DFT results

According to DFT-PBEsol, the (001) V$_{10}$Co surface [C2/m, no. 12] (11.1 Å film) has a workfunction of 3.98 eV.
According to HISS+SOC, a two-dimensional crystal of AlSiTe [R$\bar{3}$m, no. 166] (2 layers) has an E$_{vac}$ − E$_{CBM}$ of 3.30 eV.
At the GW (G₀W₀@r2SCAN) level, phosphorus on the oxygen site (P$_{\mathrm{O}}$) (3-fold site) in Y$_2$ScAlO$_6$ [C2/m, no. 12] (1 in 36) shows a computed largest spacing between adjacent energy levels near the Fermi level of 2.799 eV and a computed HOMO-LUMO energy gap ΔE$_{HL}$ of 2.184 eV.
At the DFT (LDA) level, the (110) Rh$_4$CoAl$_5$ surface [P4/mmm, no. 123] (8.3 Å film) shows a net magnetic moment μ of 0.00 Bohr magnetons per atom.
According to DFT-r2SCAN, platinum on the silver site (Pt$_{\mathrm{Ag}}$) in Y$_4$AgIn [P4/mmm, no. 123] (1 in 4) has a density of states within about 0.4 eV of the Fermi energy of 1.117 states/eV per atom.
At the vdW-DF-C09 level, the (010) Na$_2$CrF$_4$ surface [P2$_1$/c, no. 14] (18.7 Å film) shows a computed band gap of 1.23 eV.
At the BLYP level, a (11$\bar{2}$0) slab of Sr$_2$BiI (about 10 Å thick (on the ordered crystal's own axes), with As for the outermost Bi) shows an E$_{vac}$ − E$_{CBM}$ of 1.38 eV.
According to MS-PBEl, the (001) Zr$_2$Nb$_2$C$_3$ surface [C2/m, no. 12] (10.7 Å film) has a density of states within about 0.2 eV of the Fermi energy of 0.597 states/eV per atom.
According to DFT-PBEsol, a neutral O vacancy (site 6 of 6) in Cd3InAlO6 [R3m] (33-atom cell, from the pure elements) has a formation energy of 3.37 eV.
According to DFT-HSE06, neutral hydrogen in an interstitial position (H$_{\mathrm{i}}$) in YB [Cmcm, no. 63] (36-atom cell) has a density of states within about 0.4 eV of the Fermi energy of 0.505 states/eV per atom.
According to DFT-PBEsol, the (110) Pd$_4$Au$_4$Bi surface [I4/mmm, no. 139] (12.3 Å film) has a surface energy per unit area of 1.36 J/m².
At the MS-PBEl level, the (110) HfTiFeIr surface [F$\bar{4}$3m, no. 216] (4.4 Å film) (remark: doubtful) shows a density of states within about 0.2 eV of the Fermi energy of 0.893 states/eV per atom, a spin polarization near the Fermi level of -33.26 % and a largest atomic spin magnetic moment of 1.738 Bohr magnetons.
At the DFT-r2SCAN level, Hf$_2$Zr$_2$CoRuSi$_4$ [Cm, no. 8] shows a formation energy of -0.91 eV/atom.
At the DFT-r2SCAN level, a neutral P vacancy (next to 4 Al) in GaAl3P4 [Amm2] (32-atom cell) shows a M$_{tot}$ per cell of 0.999 Bohr magnetons and a largest atomic spin magnetic moment of 0.080 Bohr magnetons.
At the DFT-r2SCAN level, the (100) TaW$_6$ surface [I4/mmm, no. 139] (6.3 Å film) shows an average nearest-neighbor distance of 2.582 angstrom, a separation of the film's two opposite outermost atomic planes of 5.026 angstrom and a shortest nearest-neighbor distance of 2.526 angstrom.
At the DFT-PBEsol level, a neutral N interstitial in Sr2AuIn7 [P4mm] (30-atom cell) shows a density of states within about 0.4 eV of the Fermi energy of 0.335 states/eV per atom.
At the DFT-HSE06 level, ordered Sr$_{0.5}$Ca$_{0.5}$F [R$\bar{3}$m, no. 166] shows a Hill-averaged shear modulus G$_H$ of 21.41 GPa, a modulus of elasticity (Hill average) of 55.14 GPa, a single-crystal elastic constant C11 of 72.10 GPa, a single-crystal elastic constant C12 of 30.36 GPa, a single-crystal elastic constant C13 of 27.38 GPa and a single-crystal elastic constant C33 of 75.69 GPa.
At the DFT-HSE06 level, a (11-20) film of MgCN2 (about 8 Å thick, with Ba for the outermost Mg) shows an E$_{vac}$ − E$_{CBM}$ of 0.71 eV.
According to DFT-HSE06, the (010) Y$_3$Co$_2$Sn$_3$ surface [C2/m, no. 12] (10.8 Å film) has a density of states within about 0.2 eV of the Fermi energy of 0.578 states/eV per atom.
At the DFT-r2SCAN level, the (100) Ni$_5$Al$_3$ surface [Pbam, no. 55] (9.9 Å film) shows a surface energy per unit area of 2.38 J/m².
At the r2SCAN-L level, ordered ZnSe$_{0.25}$S$_{0.5}$Te$_{0.25}$ [I$\bar{4}$, no. 82] shows an effective mass of electrons of 0.15 m₀.
At the SOGGA11 level, selenium on the phosphorus site (Se$_{\mathrm{P}}$) in Sc$_6$P$_2$S$_3$O [P$\bar{1}$, no. 2] (1 in 6) shows a density of states within about 0.4 eV of the Fermi energy of 0.432 states/eV per atom.
According to DFT-PBEsol, a (100) film of Ir3Ni (about 8 Å thick, with Pt for the outermost Ir) has a density of states within about 0.2 eV of the Fermi energy of 1.275 states/eV per atom, a spin polarization near the Fermi level of 0.21 % and a largest atomic spin magnetic moment of 0.292 Bohr magnetons.
At the MACE-MPA-0 (machine-learned potential) level, Pt$_5$NiCu$_4$ [P4/mmm, no. 123] shows a K$_0$ of 179 GPa.